Calculated properties

amorphous SiO2 with 4.1 OH per nm², tris(tert-butoxy)(hydroxy)silane adsorbed, 1.45 nm² cell; r²SCAN+rVV10 (remark: one patch of a glass that a learned potential made; the slab has a lower form); shortest distance from the molecule's O to the surface's H: 1.61 Å; net Bader charge of the adsorbed molecule: 0.08 e
a-Si<sub>3</sub>N<sub>4</sub> surface bearing 4.3 NH<sub>2</sub> groups and 4.3 NH groups per nm², MoO2Cl2 adsorbed on a full inhibitor layer of benzenethiol (bound by PhSH + NH2* → C6H5S* + NH3; 3.4 per nm²), less one molecule per cell,, 1.16 nm² cell; r²SCAN+rVV10 (remark: one patch of a glass that a learned potential made; the slab has a lower form); shortest distance from the molecule's O to the surface's H: 1.87 Å; shortest distance from the molecule's Mo to the surface's N: 2.34 Å; height of the precursor's Mo above the undisturbed layer's top heavy atom: -0.9 Å; net Bader charge of the adsorbed molecule: -0.19 e
amorphous Al2O3 with 7.2 OH per nm², Mo(CO)6 adsorbed on a full inhibitor layer of bis(dimethylamino)dimethylsilane (bound by SiMe2(NMe2)2 + H* → SiC4H12N* + C2H7N; 1.8 per nm²), 1.11 nm² cell; r²SCAN+rVV10 (remark: one patch of a glass that a learned potential made; the slab has a lower form); shortest distance from the molecule's O to the surface's H: 2.35 Å; height of the precursor's Mo above the undisturbed layer's top heavy atom: 1.9 Å; net Bader charge of the adsorbed molecule: -0.03 e
a-Ta<sub>2</sub>O<sub>5</sub> (4.7 OH/nm²), tricarbonyl(1,3-cyclohexadiene)ruthenium adsorbed, 1.27 nm² cell; r²SCAN+rVV10 (remark: one patch of a glass that a learned potential made; the slab has a lower form); shortest distance from the molecule's O to the surface's H: 1.99 Å; net Bader charge of the adsorbed molecule: 0.05 e